When brookite TiO2:Te (1 Te_Ti in 8 f.u.) (relaxed to zero stress) is calculated with DFT (PBEsol) (remark: the same calculation in r2SCAN+rVV10 missed its lab check; these methods wrongly put other TiO2 phases below rutile; the brookite cell's phonons weren't tested), the E_rel (rutile reference) is -33.3 meV per formula unit.
When gaseous SiCl2(PMe3) (name: dichloro(trimethylphosphine)silicon) is calculated with ωB97M-V//ωB97X-D3(BJ), the Si 3p character of the excess-electron orbital in the relaxed anion is 77 %, the Cl 3p character of the excess-electron orbital in the relaxed anion is 10 %, the contribution from outside the free atoms' occupied shells to the extra electron's orbital in the optimised anion is 4 % and the root-mean-square radius of the excess electron's orbital at the optimized anion geometry is 2.0 Å.
We ran RPBE//r2SCAN+rVV10 on the etch step (*Ge)(*GeH)(*Si)Si(OH) + HF(g) + H2O(g) → (*GeH)(*Si)SiF(OH) + *GeH + H2O(g) (HF breaking the Si-Ge back bond, with H2O as the proton's relay) on slab of Si0.5Ge0.5(100) with OH and H bonded to the Si and Ge atoms of each dimer, respectively, on alternating sides of the row (central Si, starting bonds to O/Si/Ge/Ge = 1.66/2.36/2.39/2.47 Å, dissociation of the 2.39 Å bond, 1.22 nm² per cell) (remark: not checked against measurements; one random arrangement of the alloy) and found that its total adsorption energy of the two co-adsorbed reactants (negative for exothermic adsorption) is -0.65 eV, its ΔE (separated reactants → separated products) is -0.17 eV, its reaction energy from separated reactants to adsorbed products is -0.25 eV and its energy required to desorb the volatile reaction product is 0.07 eV.
When a polar o-phase (Pca21) ZrO2 (010) film with 7 layers of metal ions and vacuum on both sides (polar axis along c, clean surfaces) is calculated with r2SCAN+rVV10 (remark: not checked against measurements; the k-mesh can miss a band edge), the E_EA from the bulk CB edge on the high-vacuum-level side of the film is 3.31 eV and the EA (bulk band edge, lower-vacuum-level surface) is 3.18 eV.
We ran PBEsol ΔSCF on r2SCAN+rVV10 geometries on a surface Ti atom (bonded to 5 N, and to Cl of the adsorbate; 0.1 Å below the adsorbate-free surface's top heavy atom; one of 2 alike) beside intact adsorbed SiH2Cl2 on pristine TiN(100) (θ = 0.86 nm⁻²) (remark: its lab check passed, but had no case like this; its calibration, in a metal, may not carry over; at best metastable, as a reacted form is lower) and found that its Ti 2p3/2 core-level binding energy (CLBE, Fermi-level reference, aligned to one measured peak) is 454.74 eV.
We ran rev-vdW-DF2 on an adlayer of TiCp on Si-terminated C49-TiSi2(021) (axes a < c < b) (cell cross-section 1.9 nm^2) (remark: not checked against measurements) and found that its mean energy of formation per adsorbate from Ti(s), CH4(g) and H2(g) at 3.7 per nm² is 3.55 eV and its mean energy of formation per adsorbate from Ti(s), CH4(g) and H2(g) at 4.2 per nm² is 3.76 eV.
We ran r2SCAN meta-GGA on interstitial W in monoclinic HfO2 in P21/c (remark: the spin is unsure; a lower state may be missing) and found that its W site-projected magnetic moment inside the PAW augmentation sphere, defect charge +5 is 0.66 μ_B, its W site-projected magnetic moment inside the PAW augmentation sphere, defect charge +3 is 0.66 μ_B and its W site-projected magnetic moment inside the PAW augmentation sphere, defect charge +1 is 0.76 μ_B.
We ran scalar-relativistic PBE0 on a neutral Sn atom interacting with a neutral Cs atom in vacuum (lowest electronic state found, relative to the separated-atom limit) (remark: not checked against measurements) and found that its interatomic potential at 2.4 Å is 1.634 eV, its interatomic potential at 2.6 Å is 0.373 eV, its interatomic potential at 2.8 Å is -0.629 eV and its interatomic potential at 3 Å is -1.184 eV.
When C incorporated on the O sublattice next to a Cu interstitial defect in α-quartz silica (charge +1, spin 1, about C1 symmetry, nucleus: Cu with 1 C at 1.90 Å and 3 O at 2.05 to 2.11 Å, part of the defect, 1.9 Å from the atom with the most spin) is calculated with r2SCAN on HSE06 geometries (remark: not checked against measurements; the ground state is unsure), the C_Q(⁶³Cu) is -40.9 MHz.
We ran r2SCAN meta-GGA on an O atom (bonded to 3 In and 1 Ga; 3.26 Å from the defect) at an O vacancy (charge 0; the missing O was bonded to 3 In and 1 Ga; nearest metals In at 1.9 Å, In at 2.0 Å, In at 2.5 Å, Ga at 2.5 Å and Ga at 2.9 Å) in amorphous InGaZnO4 (remark: not checked against measurements; a learned potential made the glass; with the core hole its sign may differ) and found that its O 1s binding energy shift in the initial-state approximation, relative to the O mean in the pristine film is -0.04 eV and its initial-state O 1s core-level binding energy shift relative to the same atom in the defect-free structure is 0.03 eV.
We ran RPBE ΔSCF on r2SCAN+rVV10 geometries on a Ti atom (bonded to 4 F, and to Ni of the surface) of intact adsorbed TiF4 on pristine NiAl(110) (θ = 1.08 nm⁻²) (remark: its lab check passed, but had no case like this; its calibration, in a metal, may not carry over; less sure for a transition metal in a compound) and found that its Ti 2p3/2 core-level binding energy (CLBE, Fermi-level reference, aligned to one measured peak) is 455.67 eV.
We ran r2SCAN+rVV10 on rescaled rev-vdW-DF2 geometries on one Cl-for-Si substitution 1.4 Å deep in NiSi2(111) with Si termination (optimized geometry has Cl off its nominal site) (remark: the same calculation in rev-vdW-DF2 missed its lab check on pure metals; metastable, as the impurity lies over 1 eV lower away from the site) and found that its Cl-for-Si substitutional energy with μ(Cl) = E(HCl, gas) − ½E(H2, gas) and μ(Si) = E(solid Si) per atom is 3.39 eV and its segregation energy relative to the equivalent site 4.6 Å below the surface (negative if this site is favored) is -0.09 eV.
When an O atom (bonded to 2 In and 2 Ga; to 1 In and 2 Ga without the defect; 3.51 Å from the defect) at an O vacancy holding two H (charge +2; as one H on metal and a hydroxyl; the missing O was bonded to 1 In and 2 Ga; nearest metals Ga at 1.8 Å, Ga at 1.9 Å, In at 2.4 Å, Ga at 3.4 Å and In at 3.8 Å) in amorphous In-Ga mixed oxide with a molar In-to-Ga ratio of 1:1 is calculated with HSE06 on r2SCAN geometries (remark: such values missed their lab check; a learned potential made the glass), the ¹⁷O QCC (C_Q) is -3.02 MHz.
We ran rev-vdW-DF2 on a substitutional Ni impurity at a lattice site 1.2 Å beneath the (110) surface of Rh and found that its vertical position of Ni above the clean surface's outermost atoms is -1.28 Å, its Ni displacement from the ideal lattice site is 0.07 Å, its distance between Ni and the closest Rh atom is 2.60 Å, its Bader charge of the nickel atom is 0.17 e and its maximum host-atom displacement is 0.06 Å.
When aqueous Si-N bond scission in Si(NHSiH3)2F-NHSiH3 (a cluster representing silicon nitride) by H3PO4 in the presence of H3O⁺ (extra explicit H2O: 3, etchant: 1 mol/L, preassociated, mechanism: associative) is calculated with r2SCAN-D4/SMD//B3LYP-D4 (remark: this method missed its lab check), the ΔG(separated reactants → reactant complex) at 25 °C is 12.8 kJ/mol, the relative Gibbs energy of TS1 (Si-O formation, 25 °C, separated reactants taken as zero) is 22.5 kJ/mol, the Gibbs free energy of the intermediate (adduct) relative to the separated reactants at 25 °C is -10.6 kJ/mol, the Gibbs free energy of TS2 (Si–N bond cleavage) relative to the separated reactants at 25 °C is -1.7 kJ/mol and the Gibbs energy ΔG of the post-reactive complex relative to the reactants at infinite separation (25 °C) is -47.0 kJ/mol.
When a C atom (in CH3; bonded to 3 H, and to 3 Mo of the surface) of reacted HfCp2Me2 (split into C11H13Hf (on O) and CH3 (on Mo)) on Mo(110)-(2×1) with 0.5 ML of O in threefold hollow sites (θ = 0.89 nm⁻²) is calculated with PBEsol ΔSCF on r2SCAN+rVV10 geometries (remark: its lab check passed, but had no case like this; other products may be lower), the C 1s core-level binding energy (CLBE, Fermi-level reference, aligned to one measured peak) is 284.02 eV.